monoclinic Ga4AlInN4SbP (Cm, #8) / SOGGA / volume: 14.9 Å³ per atom